First-principles data

formula & space group & system & theory & remark & result \\
\hline
wurtzite CdSe & P63mc & +1.6% biaxial strain in the (11-20) plane & PBEsol & without LO-TO splitting & top zone-centre optical mode 179 1/cm \\
GaSe (gallium selenide) & - & two-dimensional (2D) nanosheet & PBE+D3 & - & min. optical phonon freq. at Γ (imag. as negative) 60.95 1/cm \\
Na2La2Ti3O10 & I4/mmm & - & LDA & - & hole effective mass mh* harmonically averaged over directions 1.579 m₀ \\
Ba2PbTi3O9 & P-3m1 & - & r2SCAN+rVV10 & - & formation enthalpy -3.2 eV per atom \\
Al4P2AsSb & R3m, rhombohedral & on the lattice of Ga4P2AsSb & PET-OMat-S (machine-learned potential) & without LO-TO splitting & top zone-centre optical mode 420 1/cm \\
In3GaAl2N6 & P3m1, trigonal & P3m1 order with 0% unlike pairs & PBEsol & - & average volume per atom 13 Å^3/atom \\
SnZnSe2 & P-6m2, hexagonal & - & LDA & doubtful & electron band mass 0.37 m₀ \\
Na3LiNiO3 & Cc, monoclinic & - & r²SCAN & - & magnetization M 0.2 μ_B/atom \\